Computed values

- Sc2N (space group I41/amd): r2SCAN+D3(BJ)-ATM volume 15.8 Å³ per atom
- monoclinic Ge2BiGaSe5 (space group No. 8), in the Ge2BiSbSe5 lattice: HSE computed band gap 1.11 eV
- rhombohedral RbIF6 (space group No. 166): PET-MAD-S 1.6 (machine-learned potential) bulk modulus 18 GPa
- Bi3InS6 (space group R3m): PET-MAD-S 1.6+D3(BJ) (machine-learned potential) lowest optical phonon at the zone centre (negative if imaginary) 20.12 cm⁻¹
- tetragonal BaHfN2 (space group No. 129): GGA-PBEsol formation energy -1.44 eV per atom
- hexagonal TiW2N3 (space group No. 186): GGA-PBEsol volume 11.7 Å³ per atom
- monoclinic CdZn5SSe5 (space group No. 8): PET-OMAD-S (machine-learned potential) shear modulus (Hill average) 25.54 GPa, Young's modulus (Hill average) 67.27 GPa, Poisson's ratio (Hill average) 0.317, longitudinal speed of sound in a polycrystal 4.251 km/s, transverse speed of sound in a polycrystal 2.200 km/s, elastic Debye temperature 258.9 K
- ZrTaRu2 (space group P4/mmm): GGA-PBEsol (remark: without LO-TO splitting) highest zone-center phonon 210 cm⁻¹
- trigonal RbLiHgF6 (space group No. 149), in the KLiHgF6 lattice: DFT-LDA computed band gap 0.00 eV
- rhombohedral CdZn6O7 (space group No. 160): GGA-PBEsol elastic constant C44 25.78 GPa, Poisson's ratio (Hill average) 0.386, longitudinal speed of sound in a polycrystal 5.523 km/s, transverse speed of sound in a polycrystal 2.382 km/s, elastic Debye temperature 347.1 K
- cubic MnCoTe (space group No. 216): PBEsol+DMFT largest lasting moment of a d shell in the paramagnet 3.701 μB, largest instantaneous moment of a d shell 3.818 μB
- trigonal NaTl2GaF6 (space group No. 164): r²SCAN static dielectric constant 14.1
- MgAgAs-type TiPtGe, +1.5% equibiaxial strain in (110): HSE computed band gap 1.47 eV
- trigonal In5AlAs6 (space group No. 156): r²SCAN volume 27.5 Å³ per atom
- AgCu5 (space group P4/mmm), at 20 GPa: HSE computed band gap 0.00 eV
- hexagonal YPd2Al (space group No. 194), applied [11-20]–[1-100] shear of +1.12%: PET-OMAD-S (machine-learned potential) energy relative to the unstrained cell 0.272 meV/atom, shear stress 0.428 GPa